1. GaAs(110)/Si$_{3}$Ge(112) [diamond structure (110)] junction: r²SCAN+rVV10 with dielectric-dependent hybrid r²SCAN band edges (remark: not checked against measurements) barrier height for holes going from GaAs to Si$_{3}$Ge -0.20 eV, barrier height for electrons going from Si$_{3}$Ge to GaAs 0.35 eV
2. Sr$_{3}$P$_{4}$(010)/GeSe(100) junction: r²SCAN+rVV10 with HSE06 band edges barrier height for holes going from Sr$_{3}$P$_{4}$ to GeSe -0.25 eV, barrier height for electrons going from GeSe to Sr$_{3}$P$_{4}$ -0.08 eV
3. amorphous Ti0.9Sc0.1O1.95 on monolayer WSe2: dielectric-dependent PBE0 (remark: a learned potential made the glass; this method failed its lab check) calculated insulator band gap 4.766 eV
4. arsenic replacing germanium or silicon at the interface of Ti$_{5}$Si$_{3}$(0001) on Si$_{0.5}$Ge$_{0.5}$(111), 1.88×10¹⁴ per cm²: r2SCAN (remark: another sort of site lies lower; an idealized interface; this method failed its lab check) electron barrier height 0.46 eV, hole Schottky barrier height 0.14 eV
5. Os(10-10)/Ba$_{3}$TiS$_{5}$(001): r²SCAN+rVV10 (remark: this method failed a lab check: work of separation) work of separation 1.54 J/m^2
6. MnIr(112) on BAs(110): r²SCAN+rVV10 with HSE06 band edges (remark: this method failed a lab check: a barrier's change between two metals on one substrate) electron injection barrier 1.56 eV, hole injection barrier 0.19 eV
7. amorphous Sn0.6Sc0.4O1.8 on 4H-SiC: r2SCAN (remark: a learned potential made the glass) density of the insulating layer 5.154 g cm⁻³, ε$_{∞}$ of the gate dielectric 3.927
8. VN(100)/CuAl(001): r²SCAN+rVV10 work of separation 2.17 J/m^2, shortest distance across the interface 1.94 Å, contact potential -0.24 eV